Computed values

Compound	Symmetry	System	Method	Result
Pt3Ir3GeSi2	P-62m, hexagonal	-	HSE06	electronic density of states near the Fermi level (within about 0.2 eV) 0.457 states/eV per atom
Pb4GeSn3	Cmm2	-	LDA	electronic density of states near the Fermi level (within about 0.2 eV) 0.135 states/eV per atom; polycrystalline shear modulus in the Voigt-Reuss-Hill approximation 19.85 GPa; Hill-averaged Young's modulus 51.26 GPa; Poisson's ratio (Hill) 0.291; longitudinal sound velocity v_l (polycrystalline) 2.944 km s⁻¹; isotropic aggregate V_S 1.597 km s⁻¹
NbB3	R-3m, rhombohedral	at the lattice parameters of MoB3	HSE06	electronic density of states near the Fermi level (within about 0.2 eV) 0.312 states/eV per atom
HfRu2Si2	I4/mmm, tetragonal	-	LDA	electronic density of states near the Fermi level (within about 0.2 eV) 0.369 states/eV per atom
BaLaTe2	R-3m, rhombohedral	+2% (0001) biaxial strain	PBEsol	electronic density of states near the Fermi level (within about 0.2 eV) 0.517 states/eV per atom; Fermi velocity averaged over the Fermi surface 5.156 10⁵ m/s; energy relative to the unstrained structure 4.735 meV per atom; ⟨σ_∥⟩ (tension positive) 1.030 GPa
WMo2	P-1, triclinic	-	LDA	electronic density of states near the Fermi level (within about 0.2 eV) 0.591 states/eV per atom
Ba2Zn2SiAl	P-6m2, hexagonal	-	HSE06	electronic density of states near the Fermi level (within about 0.2 eV) 0.422 states/eV per atom
Ni7Ag	Fm-3m, cubic	-	PBEsol+SOC	electronic density of states near the Fermi level (within about 0.2 eV) 1.531 states/eV per atom; largest local spin magnetic moment μ_spin 0.621 Bohr magnetons; max. abs. orbital moment on a single atom 0.053 Bohr magnetons
RuB	P-6m2, hexagonal	+3.6% (11-20) biaxial strain	r²SCAN	electronic density of states near the Fermi level (within about 0.2 eV) 0.282 states/eV per atom; Fermi velocity averaged over the Fermi surface 6.512 10⁵ m/s; energy relative to the unstrained structure 54.70 meV per atom; ⟨σ_∥⟩ (tension positive) 22.89 GPa
TiSnTe4	P3m1	-	rVV10	electronic density of states near the Fermi level (within about 0.2 eV) 0.665 states/eV per atom; polycrystalline shear modulus in the Voigt-Reuss-Hill approximation 7.53 GPa; Hill-averaged Young's modulus 20.88 GPa; c11 58.12 GPa; c12 29.73 GPa; c13 20.31 GPa
InScCu2O2Te2	P4mm, tetragonal	pressure: 15 GPa	MS0	electronic density of states near the Fermi level (within about 0.2 eV) 0.182 states/eV per atom
RuPt3	Pm-3m	-	PBEsol+SOC	electronic density of states near the Fermi level (within about 0.2 eV) 1.521 states/eV per atom; Fermi velocity averaged over the Fermi surface 2.977 10⁵ m/s
AgIn	Cmcm, orthorhombic	-	HISS+SOC	electronic density of states near the Fermi level (within about 0.2 eV) 0.226 states/eV per atom
ZrSn2Se4Te2	P3m1	-0.75% biaxial strain in the (0001) plane	HSE06+D3(BJ)	electronic density of states near the Fermi level (within about 0.2 eV) 0.106 states/eV per atom; energy relative to the unstrained structure 1.053 meV per atom; ⟨σ_∥⟩ (tension positive) -0.774 GPa
ZrNiSi	P4/nmm	-	HISS+SOC	electronic density of states near the Fermi level (within about 0.2 eV) 0.354 states/eV per atom
TiSnS3Te	P3m1	-	r2SCAN+D3(BJ)+SOC	electronic density of states near the Fermi level (within about 0.2 eV) 0.524 states/eV per atom